Calculated properties

According to HSE06-D3//r2SCAN+rVV10, hydroxylated wurtzite ZnO(10-10) with 3.0 terminal OH, 3.0 bridging OH and 3.0 H2O per nm², with AsH3 adsorbed (not dissociated, surface concentration 0.75E14 cm-2) (remark: not checked against measurements) has an E_ad (negative values indicate attraction to the surface) of -0.39 eV.